DFT results

Within ωB97M-V//ωB97X-D3(BJ), the gas-phase dissociation Mo(O)HCl⁻ → Mo(O)H + Cl⁻ (remark: not checked against measurements) is found to have an E_diss at 0 K of 2.89 eV. the gas-phase dissociation ZnCl(NSi2H6)⁺ → ZnCl + NSi2H6⁺ (rearranged) was studied in ωB97M-V//ωB97X-D3(BJ) (remark: not checked against measurements), where its E_diss at 0 K equals 0.43 eV. the gas-phase dissociation Rh(Me-amd)(CO)⁺ → Rh(CO)⁺ + Me-amd (Me-amd: N,N'-dimethylacetamidinato) was studied in ωB97M-V//ωB97X-D3(BJ) (remark: not checked against measurements), where its E_diss at 0 K equals 3.87 eV. Within ωB97M-V//ωB97X-D3(BJ), the gas-phase dissociation SiF4(thf)⁺ (in loosely held pieces) → SiF4 + THF⁺ (thf: tetrahydrofuran) (remark: not checked against measurements) is found to have an E_diss at 0 K of 0.16 eV. the gas-phase unimolecular decomposition of the CO2 cation to CO + O⁺ was studied in ωB97M-V//ωB97X-D3(BJ) (remark: not checked against measurements; unsure, as CCSD(T) disagrees), where its E_diss at 0 K equals 5.54 eV. the gas-phase dissociation i-C3F7OCH3⁺ → CF3CF(O)CF3⁺ (rearranged) + CH3 (parent molecule: heptafluoroisopropyl methyl ether) was studied in ωB97M-V//ωB97X-D3(BJ) (remark: not checked against measurements), where its E_diss at 0 K equals 0.77 eV. Within ωB97M-V//ωB97X-D3(BJ), the gas-phase dissociation MoCl4(OMe)⁺ → MoCl4 + OCH3⁺ (rearranged) (remark: not checked against measurements; far from the other functionals) is found to have an E_diss at 0 K of 0.45 eV. the gas-phase dissociation YCl3(NHMe2)⁺ (in loosely held pieces) → YCl2(NHMe2) + Cl⁺ was studied in ωB97M-V//ωB97X-D3(BJ) (remark: not checked against measurements), where its E_diss at 0 K equals 9.48 eV. Within ωB97M-V//ωB97X-D3(BJ), the gas-phase dissociation TiMeCl3⁺ → TiMeCl2 + Cl⁺ (remark: not checked against measurements) is found to have an E_diss at 0 K of 7.05 eV. bond scission of SiI⁺ in vacuum leading to separated Si⁺ and I was studied in ωB97M-V//ωB97X-D3(BJ) (remark: not checked against measurements), where its E_diss at 0 K equals 3.80 eV. Within ωB97M-V//ωB97X-D3(BJ), the gas-phase dissociation Sb(CF3)2⁺ (rearranged) → Sb(CF3) + CF3⁺ (remark: not checked against measurements) is found to have an E_diss at 0 K of 2.57 eV. anion dissociation (BCl2(NH2)⁻ → BCl(NH2) + Cl⁻, gas phase) was studied in ωB97M-V//ωB97X-D3(BJ) (remark: not checked against measurements; the ion is at best metastable; a dipole-bound anion wouldn't show in this basis), where its E_diss at 0 K equals 0.95 eV. Within ωB97M-V//ωB97X-D3(BJ), the gas-phase dissociation BH2(OSiMe3)⁺ → BH(OSiMe3) + H⁺ (remark: not checked against measurements) is found to have an E_diss at 0 K of 8.30 eV. Within ωB97M-V//ωB97X-D3(BJ), the gas-phase dissociation SiMe3(CH2Ph)⁺ → SiMe3⁺ + CH2Ph (remark: not checked against measurements) is found to have an E_diss at 0 K of 1.67 eV. Within ωB97M-V//ωB97X-D3(BJ), the gas-phase dissociation BH3(PMe3)⁺ → BH2(PMe3)⁺ + H (remark: not checked against measurements) is found to have an E_diss at 0 K of 1.01 eV. Within ωB97M-V//ωB97X-D3(BJ), the gas-phase dissociation CuHF⁺ (rearranged) → CuF + H⁺ (remark: not checked against measurements) is found to have an E_diss at 0 K of 8.24 eV. Within ωB97M-V//ωB97X-D3(BJ), the Nb(SH)2 + SH⁺ product channel in the gas-phase dissociation of Nb(SH)3⁺ (remark: not checked against measurements) is found to have an E_diss at 0 K of 6.44 eV. the gas-phase dissociation ZrF3(NMe2)⁺ → ZrF2(NMe2) + F⁺ was studied in ωB97M-V//ωB97X-D3(BJ) (remark: not checked against measurements), where its E_diss at 0 K equals 15.64 eV. Within ωB97M-V//ωB97X-D3(BJ), the gas-phase dissociation SiMeCl3⁺ → SiMeCl2⁺ + Cl (remark: not checked against measurements) is found to have an E_diss at 0 K of 1.27 eV. the gas-phase dissociation InMe3(NH3)⁻ (in loosely held pieces) → InMe2(NH3) + CH3⁻ was studied in ωB97M-V//ωB97X-D3(BJ) (remark: not checked against measurements; the ion is at best metastable; a dipole-bound anion wouldn't show in this basis), where its E_diss at 0 K equals 2.58 eV. Within ωB97M-V//ωB97X-D3(BJ), the gas-phase dissociation Ti(NMe2)2(OH)2⁺ → Ti(NMe2)2(OH)⁺ + OH (remark: not checked against measurements) is found to have an E_diss at 0 K of 3.81 eV. Within ωB97M-V//ωB97X-D3(BJ), the gas-phase dissociation WO2(OH)(OtBu)⁺ → WO2(OH) + OtBu⁺ (rearranged) (remark: not checked against measurements) is found to have an E_diss at 0 K of 0.70 eV. Within ωB97M-V//ωB97X-D3(BJ), the gas-phase dissociation C2H3F⁺ → CHF=CH + H⁺ (parent molecule: fluoroethylene) (remark: not checked against measurements) is found to have an E_diss at 0 K of 8.28 eV. the reaction TiClBr3⁺(g) → TiClBr2⁺(g) + Br(g) was studied in ωB97M-V//ωB97X-D3(BJ) (remark: not checked against measurements), where its E_diss at 0 K equals 1.48 eV. Within ωB97M-V//ωB97X-D3(BJ), the gas-phase dissociation NHtBu⁻ → tBu⁻ + NH (parent molecule: tert-butylaminyl radical) (remark: not checked against measurements) is found to have an E_diss at 0 K of 4.17 eV. Within ωB97M-V//ωB97X-D3(BJ), the gas-phase unimolecular decomposition of the LaOF cation to LaF + O⁺ (remark: not checked against measurements; spin-contaminated) is found to have an E_diss at 0 K of 12.61 eV. Within ωB97M-V//ωB97X-D3(BJ), the gas-phase dissociation AlMe2(NMe3)⁺ → AlMe2 + NMe3⁺ (remark: not checked against measurements) is found to have an E_diss at 0 K of 4.21 eV. Within ωB97M-V//ωB97X-D3(BJ), the gas-phase dissociation B(SiH3)3⁺ (rearranged) → B(SiH3)2⁺ + SiH3 (remark: not checked against measurements) is found to have an E_diss at 0 K of 2.07 eV. Within ωB97M-V//ωB97X-D3(BJ), the gas-phase unimolecular decomposition of the Mo(CO)2(NH3) cation to the Mo(CO)2 cation and neutral NH3 (remark: not checked against measurements; unsure, as CCSD(T) disagrees; a ground state's spin is unsure) is found to have an E_diss at 0 K of 1.79 eV. Within ωB97M-V//ωB97X-D3(BJ), rearranged MoF5(SH)⁺ → MoF4(SH)⁺ + F (gas phase) (remark: not checked against measurements) is found to have an E_diss at 0 K of 2.94 eV. Within ωB97M-V//ωB97X-D3(BJ), the gas-phase dissociation Rh(SiH3)⁺ (rearranged) → Rh + SiH3⁺ (remark: not checked against measurements; a ground state's spin is unsure; an atom's spin-orbit lowering may be too small) is found to have an E_diss at 0 K of 3.70 eV. Within ωB97M-V//ωB97X-D3(BJ), the gas-phase dissociation MoO2Cl2(SMe2)⁻ → MoOCl2(SMe2) + O⁻ (remark: not checked against measurements; a ground state's spin is unsure) is found to have an E_diss at 0 K of 6.16 eV.